Relaxed structures from a DFT study of AlH(CH3)2 adsorbed on Al/Ni-terminated NiAl(110) precovered with 1.2 iPr-amd per nm²

They can include metastable forms and reference structures, such as a clean host or a free molecule. Learned potentials proposed many of the starting structures, and made any amorphous part.

A slab (Al57C18H41N4Ni56), relaxed in rev-vdW-DF2 with the first 56 atoms held:
176
Lattice="14.112 0 0 -4.704 11.6418 0 0 0 25" pbc="T T F"
Ni 0 0 6
Ni 7.056 0 6
Al 4.704 0.832 6
Al 11.76 0.832 6
Ni 2.352 1.663 6
Ni 9.408 1.663 6
Al 0 2.495 6
Al 7.056 2.495 6
Ni 4.704 3.326 6
Ni 11.76 3.326 6
Al 2.352 4.158 6
Al 9.408 4.158 6
Ni 0 4.989 6
Ni 7.056 4.989 6
Al -2.352 5.821 6
Al 4.704 5.821 6
Ni 2.352 6.652 6
Ni 9.408 6.652 6
Al 0 7.484 6
Al 7.056 7.484 6
Ni -2.352 8.316 6
Ni 4.704 8.316 6
Al 2.352 9.147 6
Al 9.408 9.147 6
Ni 0 9.979 6
Ni 7.056 9.979 6
Al -2.352 10.81 6
Al 4.704 10.81 6
Ni 3.528 0 8.037
Ni 10.584 0 8.037
Al 1.176 0.832 8.037
Al 8.232 0.832 8.037
Ni 5.88 1.663 8.037
Ni 12.936 1.663 8.037
Al 3.528 2.495 8.037
Al 10.584 2.495 8.037
Ni 1.176 3.326 8.037
Ni 8.232 3.326 8.037
Al -1.176 4.158 8.037
Al 5.88 4.158 8.037
Ni 3.528 4.989 8.037
Ni 10.584 4.989 8.037
Al 1.176 5.821 8.037
Al 8.232 5.821 8.037
Ni -1.176 6.652 8.037
Ni 5.88 6.652 8.037
Al 3.528 7.484 8.037
Al 10.584 7.484 8.037
Ni 1.176 8.316 8.037
Ni 8.232 8.316 8.037
Al -1.176 9.147 8.037
Al 5.88 9.147 8.037
Ni -3.528 9.979 8.037
Ni 3.528 9.979 8.037
Al 1.176 10.81 8.037
Al 8.232 10.81 8.037
Al 4.713 0.841 10.038
Al 11.772 0.83 10.046
Al -0.006 2.486 10.04
Ni -0.011 4.999 10.005
Ni 2.36 6.655 10.028
Ni 9.406 6.66 10.033
Ni -2.369 8.307 10.038
Ni 0.006 9.971 10.007
Ni 7.073 9.962 10.01
Al 4.707 10.819 10.047
Ni 7.084 0.02 10.072
Al 7.048 2.502 10.053
Ni 4.672 3.338 10.066
Ni 11.736 3.31 10.069
Al 2.336 4.148 10.071
Al 9.405 4.156 10.05
Ni 7.04 5.02 10.056
Al -2.352 5.821 10.053
Al 4.723 5.84 10.063
Al -0.004 7.485 10.06
Al 7.048 7.481 10.079
Ni 4.714 8.303 10.072
Al 9.393 9.133 10.056
Al 2.349 9.15 10.051
Al -2.349 10.809 10.083
Ni -4.676 11.634 10.071
Ni 2.352 1.659 10.197
Ni 9.409 1.67 10.18
Ni 3.605 0.012 11.941
Ni 10.61 0.017 11.925
Ni 1.098 3.305 11.948
Ni 8.215 3.343 11.945
Ni 3.529 5.024 11.928
Ni 5.865 1.66 11.971
Ni 12.953 1.653 11.967
Ni 10.6 4.972 11.958
Ni -1.19 6.655 11.984
Ni 1.168 8.316 11.984
Ni 8.2 8.28 12.047
Ni -3.56 9.918 11.96
Ni 3.528 10.001 11.958
Al 5.892 4.135 12.139
Al -1.176 4.163 12.139
Al 1.155 5.825 12.132
Al 8.282 5.792 12.139
Al -1.17 9.145 12.135
Al 5.876 9.226 12.121
Al 1.181 10.801 12.139
Ni 5.871 6.692 12.157
Al 3.492 7.522 12.152
Al 10.572 7.454 12.2
Al 8.22 10.796 12.16
Al 1.191 0.805 12.413
Al 3.516 2.502 12.408
Al 8.257 0.861 12.486
Al 10.565 2.492 12.492
H 5.552 6.533 13.662
H 3.377 4.647 13.97
H -3.25 10.309 14.006
Al 7.075 7.542 14.215
H 6.6 0.219 14.345
N 1.784 0.659 14.308
N 2.876 2.693 14.281
N 8.491 0.966 14.442
N 10.414 2.296 14.449
H 11.847 3.742 14.362
H 13.088 1.7 14.677
H 3.334 9.921 14.748
C 3.15 4.024 14.879
H 1.039 4.545 14.897
H 8.179 5.226 14.938
H 5.908 9.883 14.896
C -3.11 10.957 14.911
C 2.35 1.672 14.977
H -0.965 10.623 15.036
C 7.362 0.302 15.149
C 9.498 1.563 15.1
H 8.838 11.072 15.107
C 11.474 3.063 15.158
H 5.274 3.699 15.167
C 7.995 6.215 15.389
C 6.307 8.978 15.38
C 1.94 4.72 15.506
H 2.125 5.806 15.528
C 12.685 2.221 15.56
H -1.965 9.281 15.637
C -1.875 10.379 15.606
C 2.934 10.506 15.591
C 4.418 4.108 15.725
H 8.968 6.61 15.727
C 9.711 10.769 15.704
H 6.671 2.209 15.949
H 4.635 5.166 15.946
H 9.596 9.699 15.941
H 1.987 10.035 15.905
H -0.636 2.88 15.955
H 10.038 4.477 15.998
H 5.495 8.535 15.985
H 7.099 9.3 16.079
C 6.656 1.145 16.221
H 5.603 0.825 16.274
H 12.457 1.466 16.328
C 11.006 4.028 16.255
H 11.741 4.846 16.331
H 7.366 6.062 16.286
H 3.645 10.43 16.425
C 2.44 1.651 16.484
H 1.726 4.409 16.539
C 9.602 1.401 16.6
H -1.751 10.729 16.64
H 4.339 3.57 16.68
H -4.427 11.328 16.651
H 3.453 1.349 16.793
H 9.179 0.447 16.919
H 1.72 0.96 16.927
H 10.644 1.429 16.924
H 2.261 2.646 16.899
H 9.065 2.208 17.119
H 7.084 1.029 17.225
H 10.931 3.564 17.247

A slab (Al57C18H41N4Ni56), relaxed in rev-vdW-DF2 with the first 56 atoms held:
176
Lattice="14.112 0 0 -4.704 11.6418 0 0 0 25" pbc="T T F"
Ni 0 0 6
Ni 7.056 0 6
Al 4.704 0.832 6
Al 11.76 0.832 6
Ni 2.352 1.663 6
Ni 9.408 1.663 6
Al 0 2.495 6
Al 7.056 2.495 6
Ni 4.704 3.326 6
Ni 11.76 3.326 6
Al 2.352 4.158 6
Al 9.408 4.158 6
Ni 0 4.989 6
Ni 7.056 4.989 6
Al -2.352 5.821 6
Al 4.704 5.821 6
Ni 2.352 6.652 6
Ni 9.408 6.652 6
Al 0 7.484 6
Al 7.056 7.484 6
Ni -2.352 8.316 6
Ni 4.704 8.316 6
Al 2.352 9.147 6
Al 9.408 9.147 6
Ni 0 9.979 6
Ni 7.056 9.979 6
Al -2.352 10.81 6
Al 4.704 10.81 6
Ni 3.528 0 8.037
Ni 10.584 0 8.037
Al 1.176 0.832 8.037
Al 8.232 0.832 8.037
Ni 5.88 1.663 8.037
Ni 12.936 1.663 8.037
Al 3.528 2.495 8.037
Al 10.584 2.495 8.037
Ni 1.176 3.326 8.037
Ni 8.232 3.326 8.037
Al -1.176 4.158 8.037
Al 5.88 4.158 8.037
Ni 3.528 4.989 8.037
Ni 10.584 4.989 8.037
Al 1.176 5.821 8.037
Al 8.232 5.821 8.037
Ni -1.176 6.652 8.037
Ni 5.88 6.652 8.037
Al 3.528 7.484 8.037
Al 10.584 7.484 8.037
Ni 1.176 8.316 8.037
Ni 8.232 8.316 8.037
Al -1.176 9.147 8.037
Al 5.88 9.147 8.037
Ni -3.528 9.979 8.037
Ni 3.528 9.979 8.037
Al 1.176 10.81 8.037
Al 8.232 10.81 8.037
Ni 7.055 0.02 10.038
Al 11.746 0.823 10.043
Ni 9.385 1.659 10.022
Ni 4.707 3.321 10.02
Al 2.357 4.166 10.045
Al -0.005 7.486 10.043
Ni 4.712 8.321 10.021
Al 2.361 9.149 10.049
Ni 7.05 9.986 10.025
Ni -4.701 11.635 10.013
Al 4.697 0.827 10.081
Ni 2.374 1.642 10.057
Al 0.008 2.499 10.071
Al 7.04 2.495 10.058
Ni 11.79 3.323 10.052
Al 9.411 4.156 10.062
Ni 7.078 4.999 10.093
Al -2.345 5.822 10.051
Al 4.702 5.819 10.053
Ni 2.327 6.646 10.06
Al 7.056 7.478 10.056
Ni -2.383 8.315 10.052
Al 9.396 9.137 10.052
Ni -0.004 10.003 10.059
Al -2.333 10.822 10.078
Al 4.706 10.813 10.055
Ni 0.013 4.995 10.16
Ni 9.41 6.642 10.187
Ni 12.888 1.638 11.939
Ni 1.226 3.349 11.95
Ni 10.653 4.957 11.944
Ni 1.174 8.285 11.949
Ni 8.2 8.323 11.948
Ni -3.549 9.959 11.929
Ni 5.848 1.648 12.037
Ni 8.216 3.315 11.955
Ni 3.49 5.022 11.978
Ni 5.888 6.647 11.968
Ni -1.183 6.659 11.953
Ni 3.563 9.98 11.969
Ni 5.874 11.635 11.981
Al 1.147 0.839 12.125
Al 10.549 2.487 12.118
Al 3.527 2.556 12.139
Al 5.845 4.148 12.142
Al 3.549 7.488 12.12
Al -1.163 9.112 12.106
Al 1.241 10.776 12.113
Al 8.228 0.833 12.192
Al 5.886 9.14 12.201
Al 8.232 10.805 12.178
Ni -1.136 11.625 12.177
Al -1.126 4.185 12.446
Al 8.254 5.809 12.456
Al 10.563 7.44 12.451
Al 1.17 5.844 12.635
H -1.318 11.364 13.698
H 12.624 2.134 13.959
Al 4.757 0.931 14.215
H -2.855 9.182 14.165
H 6.833 4.676 14.3
N -0.676 3.963 14.36
N 8.474 5.88 14.416
N 10.182 7.467 14.387
H 2.553 8.202 14.45
N 0.844 5.73 14.607
H 0.835 8.457 14.794
C 12.857 2.706 14.898
H 2.966 2.827 14.899
H 8.554 3.154 14.927
H 3.57 5.895 14.918
H 1.938 10.795 14.915
H 10.876 3.573 14.99
H -1.312 7.446 15.031
C -3.171 8.565 15.039
H 0.671 1.723 15.069
C 0.043 4.79 15.136
C 7.486 5.027 15.127
C 9.334 6.678 15.065
C 1.764 8.031 15.196
C 3.757 2.224 15.372
H 9.149 9.744 15.396
C 1.3 11.553 15.391
H 13.398 0.764 15.643
C -0.28 1.776 15.622
H 10.977 1.906 15.615
C 11.498 2.877 15.576
C 1.612 6.563 15.578
H 6.195 6.714 15.593
C 8.049 3.732 15.716
C -1.865 8.122 15.703
H 4.476 2.927 15.828
C 2.98 5.936 15.848
H 6.68 0.647 15.861
H -1.236 9.006 15.898
C 10.12 9.55 15.878
H -3.445 10.505 15.928
H 7.215 3.121 16.097
C 6.519 5.769 16.055
H 2.046 8.603 16.094
H 3.294 1.646 16.195
H 2.894 4.908 16.23
H 5.628 5.14 16.196
H 0.733 11.062 16.203
H 8.757 3.885 16.542
H 1.052 6.579 16.52
H 11.56 3.266 16.604
C -0.095 4.69 16.644
H 3.535 6.541 16.582
C 9.349 6.698 16.577
H -0.057 2.063 16.659
H -2.017 7.61 16.665
H -0.773 3.893 16.932
H 9.946 9.215 16.91
H -0.516 5.629 17.034
H 9.102 5.715 16.984
H 10.332 6.985 16.956
H 8.611 7.416 16.961
H 0.871 4.521 17.14
H 6.929 5.979 17.051

A slab (Al57C18H41N4Ni56), relaxed in rev-vdW-DF2 with the first 56 atoms held:
176
Lattice="14.112 0 0 -4.704 11.6418 0 0 0 25" pbc="T T F"
Ni 0 0 6
Ni 7.056 0 6
Al 4.704 0.832 6
Al 11.76 0.832 6
Ni 2.352 1.663 6
Ni 9.408 1.663 6
Al 0 2.495 6
Al 7.056 2.495 6
Ni 4.704 3.326 6
Ni 11.76 3.326 6
Al 2.352 4.158 6
Al 9.408 4.158 6
Ni 0 4.989 6
Ni 7.056 4.989 6
Al -2.352 5.821 6
Al 4.704 5.821 6
Ni 2.352 6.652 6
Ni 9.408 6.652 6
Al 0 7.484 6
Al 7.056 7.484 6
Ni -2.352 8.316 6
Ni 4.704 8.316 6
Al 2.352 9.147 6
Al 9.408 9.147 6
Ni 0 9.979 6
Ni 7.056 9.979 6
Al -2.352 10.81 6
Al 4.704 10.81 6
Ni 3.528 0 8.037
Ni 10.584 0 8.037
Al 1.176 0.832 8.037
Al 8.232 0.832 8.037
Ni 5.88 1.663 8.037
Ni 12.936 1.663 8.037
Al 3.528 2.495 8.037
Al 10.584 2.495 8.037
Ni 1.176 3.326 8.037
Ni 8.232 3.326 8.037
Al -1.176 4.158 8.037
Al 5.88 4.158 8.037
Ni 3.528 4.989 8.037
Ni 10.584 4.989 8.037
Al 1.176 5.821 8.037
Al 8.232 5.821 8.037
Ni -1.176 6.652 8.037
Ni 5.88 6.652 8.037
Al 3.528 7.484 8.037
Al 10.584 7.484 8.037
Ni 1.176 8.316 8.037
Ni 8.232 8.316 8.037
Al -1.176 9.147 8.037
Al 5.88 9.147 8.037
Ni -3.528 9.979 8.037
Ni 3.528 9.979 8.037
Al 1.176 10.81 8.037
Al 8.232 10.81 8.037
Ni 7.054 0.021 10.038
Al 11.745 0.824 10.043
Ni 9.384 1.66 10.022
Ni 4.706 3.322 10.02
Al 2.356 4.167 10.045
Al -0.005 7.487 10.043
Ni 4.711 8.322 10.021
Al 2.36 9.149 10.048
Ni 7.05 9.987 10.024
Ni -4.702 11.636 10.012
Al 4.697 0.828 10.081
Ni 2.373 1.643 10.057
Al 0.007 2.5 10.071
Al 7.04 2.496 10.058
Ni 11.789 3.324 10.052
Al 9.41 4.156 10.062
Ni 7.077 5 10.092
Al -2.345 5.823 10.051
Al 4.701 5.82 10.053
Ni 2.326 6.647 10.059
Al 7.055 7.479 10.057
Ni -2.384 8.316 10.052
Al 9.395 9.138 10.053
Ni -0.004 10.004 10.059
Al -2.333 10.823 10.078
Al 4.705 10.814 10.055
Ni 0.013 4.996 10.16
Ni 9.409 6.643 10.186
Ni 12.888 1.64 11.94
Ni 10.65 4.958 11.943
Ni 1.174 8.287 11.948
Ni 8.199 8.325 11.948
Ni -3.549 9.961 11.929
Ni 5.847 1.65 12.037
Ni 8.215 3.317 11.956
Ni 1.224 3.351 11.95
Ni 3.488 5.024 11.979
Ni 5.887 6.648 11.967
Ni -1.183 6.661 11.953
Ni 3.562 9.981 11.969
Ni 5.873 11.637 11.982
Al 1.146 0.841 12.127
Al 10.548 2.488 12.117
Al 3.526 2.558 12.139
Al 5.844 4.149 12.143
Al 3.548 7.489 12.121
Al -1.163 9.114 12.105
Al 1.24 10.778 12.113
Al 8.227 0.834 12.192
Al 5.885 9.142 12.201
Al 8.231 10.806 12.177
Ni -1.137 11.627 12.178
Al -1.127 4.187 12.445
Al 10.563 7.441 12.448
Al 8.253 5.811 12.457
Al 1.169 5.846 12.637
H -1.314 11.361 13.698
H 12.603 2.148 13.964
Al 4.754 0.937 14.216
H -2.889 9.205 14.157
H 6.808 4.714 14.308
N -0.687 3.974 14.362
N 8.472 5.886 14.418
N 10.18 7.472 14.383
H 2.551 8.205 14.45
N 0.839 5.735 14.608
H 0.833 8.463 14.792
C 12.838 2.721 14.901
H 2.952 2.827 14.894
H 8.518 3.158 14.911
H 3.565 5.898 14.926
H 1.931 10.8 14.919
H 10.861 3.598 14.988
H -1.317 7.486 15.031
C -3.19 8.584 15.033
H 0.645 1.727 15.074
C 0.031 4.801 15.138
C 7.476 5.044 15.131
C 9.34 6.676 15.063
C 1.761 8.036 15.196
C 3.75 2.233 15.367
H 9.111 9.732 15.392
C 1.298 11.563 15.394
C -0.304 1.789 15.629
H 10.953 1.933 15.62
C 11.478 2.902 15.577
C 1.606 6.569 15.579
H 6.221 6.75 15.626
H 13.367 0.78 15.655
C 8.019 3.734 15.704
C -1.872 8.169 15.693
H 4.468 2.946 15.81
H 6.685 0.657 15.855
C 2.972 5.939 15.854
H -1.252 9.065 15.863
C 10.085 9.551 15.875
H -3.496 10.515 15.931
H 7.177 3.131 16.078
C 6.532 5.794 16.076
H 2.042 8.609 16.093
H 3.297 1.66 16.198
H 2.884 4.911 16.235
H 5.631 5.181 16.22
H 0.733 11.08 16.211
H 8.727 3.869 16.534
H 1.044 6.587 16.52
H 11.541 3.294 16.604
C -0.113 4.707 16.645
H 3.525 6.544 16.59
C 9.38 6.676 16.575
H -0.077 2.079 16.664
H -2.009 7.678 16.669
H -0.791 3.91 16.934
H 10.371 6.957 16.939
H 9.914 9.208 16.904
H -0.539 5.647 17.029
H 9.141 5.687 16.971
H 8.651 7.388 16.986
H 0.851 4.543 17.146
H 6.956 5.987 17.069

A slab (Al57C18H41N4Ni56), relaxed in rev-vdW-DF2 with the first 56 atoms held:
176
Lattice="14.112 0 0 -4.704 11.6418 0 0 0 25" pbc="T T F"
Ni 0 0 6
Ni 7.056 0 6
Al 4.704 0.832 6
Al 11.76 0.832 6
Ni 2.352 1.663 6
Ni 9.408 1.663 6
Al 0 2.495 6
Al 7.056 2.495 6
Ni 4.704 3.326 6
Ni 11.76 3.326 6
Al 2.352 4.158 6
Al 9.408 4.158 6
Ni 0 4.989 6
Ni 7.056 4.989 6
Al -2.352 5.821 6
Al 4.704 5.821 6
Ni 2.352 6.652 6
Ni 9.408 6.652 6
Al 0 7.484 6
Al 7.056 7.484 6
Ni -2.352 8.316 6
Ni 4.704 8.316 6
Al 2.352 9.147 6
Al 9.408 9.147 6
Ni 0 9.979 6
Ni 7.056 9.979 6
Al -2.352 10.81 6
Al 4.704 10.81 6
Ni 3.528 0 8.037
Ni 10.584 0 8.037
Al 1.176 0.832 8.037
Al 8.232 0.832 8.037
Ni 5.88 1.663 8.037
Ni 12.936 1.663 8.037
Al 3.528 2.495 8.037
Al 10.584 2.495 8.037
Ni 1.176 3.326 8.037
Ni 8.232 3.326 8.037
Al -1.176 4.158 8.037
Al 5.88 4.158 8.037
Ni 3.528 4.989 8.037
Ni 10.584 4.989 8.037
Al 1.176 5.821 8.037
Al 8.232 5.821 8.037
Ni -1.176 6.652 8.037
Ni 5.88 6.652 8.037
Al 3.528 7.484 8.037
Al 10.584 7.484 8.037
Ni 1.176 8.316 8.037
Ni 8.232 8.316 8.037
Al -1.176 9.147 8.037
Al 5.88 9.147 8.037
Ni -3.528 9.979 8.037
Ni 3.528 9.979 8.037
Al 1.176 10.81 8.037
Al 8.232 10.81 8.037
Al 4.687 0.845 10.04
Ni 4.687 3.349 10.003
Al 9.432 4.152 10.032
Ni 2.385 6.674 9.983
Ni 9.408 6.654 10.035
Al -0.007 7.492 10.031
Ni -2.367 8.313 10.026
Ni 4.726 8.3 10.043
Al 9.396 9.132 10.045
Ni 7.036 9.947 9.997
Al 4.691 10.818 10.032
Ni 0.012 0.006 10.094
Al 11.744 0.818 10.06
Ni 2.312 1.675 10.111
Ni 9.374 1.66 10.062
Al 7.047 2.497 10.061
Ni 11.794 3.298 10.081
Al 2.349 4.165 10.091
Ni 0 4.966 10.132
Ni 7.057 5.008 10.062
Al -2.35 5.816 10.051
Al 4.733 5.839 10.087
Al 7.044 7.465 10.078
Al 2.361 9.168 10.054
Ni 0.018 10.001 10.067
Al -2.345 10.801 10.063
Ni 7.047 0.014 10.19
Al 0.012 2.499 10.162
Ni 5.825 1.662 11.939
Ni 8.257 3.359 11.938
Ni 1.145 8.362 11.935
Ni 3.561 0.014 11.979
Ni 12.841 1.575 12.041
Ni 3.558 5.038 11.983
Ni 10.61 4.978 11.976
Ni -1.175 6.654 11.954
Ni 8.203 8.26 12.022
Ni -3.555 9.932 11.957
Ni 3.565 10.008 11.952
Ni 5.796 11.631 11.977
Al 5.88 4.134 12.122
Al 8.3 5.79 12.129
Al 1.247 5.964 12.058
Al 3.515 7.534 12.134
Al 5.861 9.191 12.137
Al 8.159 10.707 12.059
Al 1.212 0.745 12.201
Al 3.552 2.525 12.168
Al 10.559 2.475 12.164
Ni 1.269 3.533 12.225
Ni 5.922 6.658 12.214
Al 10.589 7.466 12.197
Al -1.205 9.154 12.155
Al -1.231 4.112 12.251
Al 1.181 10.822 12.45
Al 8.193 0.853 12.477
N 0.076 1.403 13.633
N -0.049 3.817 13.832
H 5.762 6.466 13.75
C 0.67 2.657 14.033
H 8.096 3.028 14.037
H -0.424 5.82 14.121
Al 7.197 7.603 14.232
H 1.161 8.772 14.159
H 8.356 11.413 14.203
N 7.551 1.086 14.353
N 1.677 10.74 14.352
C 13.694 0.505 14.747
C -0.125 4.977 14.786
H -3.349 10.87 14.764
H 2.34 1.657 14.921
C 7.851 2.414 14.941
H 1.991 5.558 14.873
H 8.844 5.593 14.93
H 3.401 8.698 14.92
H 5.712 9.748 14.936
C 6.889 0.142 15.027
H 5.74 2.933 15.034
H 2.433 3.421 15.041
C 1.381 9.451 15.02
H 12.063 1.868 15.15
C 1.75 2.568 15.091
H 9.944 1.946 15.201
H 11.902 4.473 15.188
H -0.706 9.972 15.322
C 8.43 6.512 15.372
C 6.389 9.014 15.399
H 6.852 4.227 15.539
C 1.116 5.447 15.534
C -4.067 11.309 15.475
C 6.67 3.143 15.588
H 9.292 7.155 15.626
C 12.76 1.226 15.706
C -1.302 4.759 15.74
C 2.62 8.848 15.683
C 9.134 2.425 15.771
H 0.881 6.44 15.943
C 0.095 9.438 15.857
H 7.222 9.579 15.855
H 9.427 3.465 15.987
H -0.24 8.398 16
H 9.535 10.476 15.985
H 1.324 2.514 16.109
H 2.386 7.872 16.128
H 1.188 0.234 16.238
H 5.843 8.52 16.223
H 12.176 0.491 16.279
H -1.512 5.703 16.268
H 7.925 6.245 16.318
H 13.314 1.846 16.427
H 1.381 4.801 16.381
C 6.638 0.278 16.511
H -1.08 3.988 16.491
H 3.058 9.477 16.47
H 6.515 2.884 16.644
H 5.634 0.705 16.666
H 9.042 1.892 16.729
H 0.205 9.891 16.852
H 7.369 0.926 16.997
H 1.952 10.95 17.009

A slab (Al57C18H41N4Ni56), relaxed in rev-vdW-DF2 with the first 56 atoms held:
176
Lattice="14.112 0 0 -4.704 11.6418 0 0 0 25" pbc="T T F"
Ni 0 0 6
Ni 7.056 0 6
Al 4.704 0.832 6
Al 11.76 0.832 6
Ni 2.352 1.663 6
Ni 9.408 1.663 6
Al 0 2.495 6
Al 7.056 2.495 6
Ni 4.704 3.326 6
Ni 11.76 3.326 6
Al 2.352 4.158 6
Al 9.408 4.158 6
Ni 0 4.989 6
Ni 7.056 4.989 6
Al -2.352 5.821 6
Al 4.704 5.821 6
Ni 2.352 6.652 6
Ni 9.408 6.652 6
Al 0 7.484 6
Al 7.056 7.484 6
Ni -2.352 8.316 6
Ni 4.704 8.316 6
Al 2.352 9.147 6
Al 9.408 9.147 6
Ni 0 9.979 6
Ni 7.056 9.979 6
Al -2.352 10.81 6
Al 4.704 10.81 6
Ni 3.528 0 8.037
Ni 10.584 0 8.037
Al 1.176 0.832 8.037
Al 8.232 0.832 8.037
Ni 5.88 1.663 8.037
Ni 12.936 1.663 8.037
Al 3.528 2.495 8.037
Al 10.584 2.495 8.037
Ni 1.176 3.326 8.037
Ni 8.232 3.326 8.037
Al -1.176 4.158 8.037
Al 5.88 4.158 8.037
Ni 3.528 4.989 8.037
Ni 10.584 4.989 8.037
Al 1.176 5.821 8.037
Al 8.232 5.821 8.037
Ni -1.176 6.652 8.037
Ni 5.88 6.652 8.037
Al 3.528 7.484 8.037
Al 10.584 7.484 8.037
Ni 1.176 8.316 8.037
Ni 8.232 8.316 8.037
Al -1.176 9.147 8.037
Al 5.88 9.147 8.037
Ni -3.528 9.979 8.037
Ni 3.528 9.979 8.037
Al 1.176 10.81 8.037
Al 8.232 10.81 8.037
Ni -0.002 5 10.009
Ni 7.055 4.998 10.009
Al -2.339 5.829 10.048
Al 4.716 5.827 10.048
Ni 2.358 6.656 10.028
Ni 9.416 6.657 10.029
Ni -2.358 8.314 10.028
Ni 4.694 8.311 10.028
Al 2.337 9.139 10.046
Al 9.396 9.142 10.048
Ni -0.001 9.971 10.01
Ni 7.057 9.97 10.005
Ni 0.024 0.011 10.074
Ni 7.079 0.007 10.075
Al 4.708 0.832 10.057
Al 11.765 0.835 10.05
Al -0.005 2.496 10.056
Al 7.049 2.493 10.054
Ni 4.679 3.316 10.076
Ni 11.737 3.322 10.073
Al 2.354 4.158 10.067
Al 9.409 4.158 10.074
Al 0 7.485 10.066
Al 7.056 7.484 10.063
Al -2.353 10.813 10.068
Al 4.702 10.812 10.073
Ni 2.352 1.665 10.192
Ni 9.408 1.665 10.19
Ni 1.144 3.347 11.942
Ni 8.191 3.336 11.947
Ni -1.146 11.629 11.949
Ni 5.923 11.636 11.941
Ni 5.878 1.663 11.988
Ni 12.931 1.665 11.979
Ni 3.565 5.015 11.953
Ni 10.625 5.028 11.955
Ni -1.177 6.66 11.987
Ni 5.88 6.657 11.986
Ni 1.174 8.311 11.989
Ni 8.232 8.311 11.985
Ni 3.482 9.939 11.951
Ni -3.563 9.956 11.951
Al 5.9 4.162 12.146
Al 5.88 9.145 12.147
Al 8.21 10.805 12.143
Al -1.154 4.165 12.155
Al 1.179 5.825 12.161
Al 8.235 5.824 12.156
Al 3.526 7.478 12.188
Al 10.584 7.491 12.189
Al -1.181 9.148 12.164
Al 1.151 10.806 12.151
Al 1.183 0.843 12.418
Al 8.239 0.844 12.408
Al 3.515 2.478 12.434
Al 10.575 2.497 12.412
H 3.455 10.405 13.992
H 3.836 4.466 14.079
H 10.803 4.486 14.098
H -3.996 10.603 14.13
N 8.801 0.67 14.308
N 1.593 0.786 14.342
N 3.005 2.622 14.344
N 10.086 2.59 14.325
C 3.671 11.025 14.902
C 9.482 1.598 14.993
C 2.252 1.741 15.015
C 3.559 3.848 14.97
C 10.538 3.844 14.976
C -3.69 11.231 15.002
H 6.322 0.105 15.095
H 5.572 3.033 15.07
H 8.522 4.639 15.07
H -1.776 10.227 15.116
H 5.71 10.311 15.131
H 13.144 0.467 15.161
H 12.592 3.163 15.181
H 1.594 4.751 15.217
H 0.319 7.731 15.17
H 4.454 9.156 15.629
H 1.892 10.083 15.647
C 4.74 10.221 15.644
C 2.328 11.102 15.636
C 4.879 3.607 15.707
C 9.437 4.639 15.683
C 2.571 4.741 15.726
H 2.957 5.773 15.719
C -2.68 10.345 15.733
C 11.841 3.716 15.77
H 9.769 5.683 15.796
C 9.122 11.492 15.77
H 5.352 4.574 15.941
H -3.124 9.346 15.874
H -1.869 4.721 15.974
H 8.621 10.531 15.972
H -1.156 7.717 16.144
C -0.065 7.588 16.197
C 9.617 1.491 16.493
C 2.088 1.861 16.511
H 0.145 6.537 16.457
H -0.128 0.358 16.732
H 10.541 0.943 16.736
H 1.197 2.473 16.727
H 4.753 3.056 16.651
H 11.712 3.199 16.733
H 9.18 4.268 16.685
H 4.865 10.512 16.695
H -2.372 10.71 16.723
H 2.41 11.463 16.673
H 2.421 4.453 16.776
H 8.773 0.961 16.942
H 1.937 0.887 16.976
H 2.952 2.334 16.982
H 9.691 2.475 16.958
H 3.182 7.777 17.542
Al 0.801 8.804 17.471
H 0.031 10.099 18.023
C 2.546 8.337 18.245
H 3.114 9.212 18.597
H 2.398 7.682 19.123
